Computed values

## Cu2HfRuS5 [Pnma]
r2SCAN+rVV10 results
computed band gap: 0.06 eV